Calculated properties

α-cristobalite SiO2(101) with 4.9 single silanols per nm², band of the bend of OH bonded to B (mixed with the B-O stretch of OH bonded to B; the lower in wavenumber of 2 such; one mode per cell) at the reacting site before the step B-O-H* + HfCl4 → B-O-HfCl3* + HCl (earlier: BCl3 binds at O-H and loses Cl as HCl, then H2O replaces the grafted group's Cl with OH, releasing HCl (twice)), 1.6 nm² cell
functional: rev-vdW-DF2
remark: not checked against measurements
infrared intensity (per cell, field normal to the surface): 14 km/mol

β-phase Si₃N₄ (0001) surface with areal densities of 6.0 NH₂/nm² and 6.0 NH/nm², band of the C-C stretch of CH bonded to two C and Ru (mixed with the bend of CH bonded to two C and Ru; the higher in wavenumber of 2 such; 2 modes per cell) at the reacting site after the step N-H* + RuCp2 → N-Ru(C5H5)* + CpH, lateral cell size 1.5 nm²
functional: rev-vdW-DF2
remark: not checked against measurements; the product may have lower forms
infrared intensity (per cell, field normal to the surface): 1.0 km/mol

adsorbate-free Mo(110), band of the O-H stretch of OH bonded to three Mo (one mode per cell) at the reacting site after the step H2O → OH* + H* (H2O dissociates at a bond to H), lateral cell size 1.1 nm²
functional: r2SCAN+rVV10
remark: not checked against measurements; the product may have lower forms
infrared intensity (per cell, field normal to the surface): 45 km/mol

silicon (111) surface terminated with one OH group per outermost atom, band of the Si-O stretch of OH bonded to Si (5 modes per cell) at the reacting site before the step O-H* + MoO2Cl2 → O-MoO2Cl* + HCl, lateral cell size 1.2 nm²
functional: GGA-PBEsol
remark: not checked against measurements; an idealized termination
infrared intensity (per cell, field normal to the surface): 210 km/mol

a-InGaZnO₄ with 6.9 surface OH sites per nm², band of the Ga-O stretch of OH bonded to Ga (the lower in wavenumber of 2 such; one mode per cell) at the reacting site before the step O-H* + O-AlMe2* → (O)2AlMe* + CH4 (earlier: AlMe3 monomer binds at O-H and loses Me as CH4), lateral cell size 1.2 nm²
functional: GGA-PBEsol
remark: not checked against measurements; one small patch, and a learned potential made the glass
infrared intensity (per cell, field normal to the surface): 3.4 km/mol

adsorbate-free Ru(0001), band of the C-H stretch of CH bonded to two C and Ru (7 modes per cell) at the reacting site after the step RuCp2 → C10H9Ru* + H* (RuCp2 dissociates at a C-H bond of a ring), lateral cell size 1.0 nm²
functional: GGA-PBEsol
remark: not checked against measurements; the product may have lower forms
infrared intensity (per cell, field normal to the surface): 2.4 km/mol

hydroxylated monoclinic HfO2(-111), with 2.3 terminal OH and 2.3 bridging OH per nm², band of the Hf-O stretch of OH bonded to Hf (one mode per cell) at the reacting site before the step O-H* + O-MoO2Cl* → (O)2MoO2* + HCl (earlier: MoO2Cl2 binds at O-H and loses Cl as HCl), 1.3 nm² cell
functional: r2SCAN+rVV10
remark: not checked against measurements; other bonds also changed, which the equation doesn't show
infrared intensity (per cell, field normal to the surface): 24 km/mol

bare Ir(111), band of the bend of CH bonded to two C and Pt (the 4th highest in wavenumber of 4 such; one mode per cell) at the reacting site after the step Pt(MeCp)Me3 → C9H15Pt* + H* (Pt(MeCp)Me3 dissociates at a C-H bond of the ring's methyl), 1.0 nm² cell
functional: r2SCAN+rVV10
remark: not checked against measurements; the product may have lower forms
infrared intensity (per cell, field normal to the surface): 5.0 km/mol